First-principles data

formula & method & remark & result \\
\hline
Y on B's site in free-standing monolayer h-BN & r2SCAN+rVV10 & depends on the cell's size; not checked against measurements & formation energy when neutral (from hcp Y and α-B) 2.77 eV \\
paired Nb_W and O_Se substitutionals at adjacent sites in free-standing monolayer 2H-WSe₂ & HSE06 & a lower bound, as the guest's own compounds aren't counted; not checked against measurements & formation energy when neutral (W-rich, with Nb from bcc Nb and O from O2 gas) -3.46 eV; formation energy when neutral (Se-rich, with Nb from bcc Nb and O from O2 gas) -4.44 eV \\
Ga-for-Mo substitution in a freestanding 2H-phase MoTe₂ monolayer & r2SCAN+rVV10 & not checked against measurements & formation energy when neutral (from solid Ga and bcc Mo) 2.86 eV \\
substitutional tungsten on the molybdenum sublattice of a suspended 2H-MoS₂ monolayer at 2% compressive biaxial strain & rev-vdW-DF2 & a lower bound, as the guest's own compounds aren't counted; not checked against measurements & formation energy when neutral (Mo-rich, with W from bcc W) 0.18 eV; formation energy when neutral (S-rich, with W from bcc W) -2.46 eV \\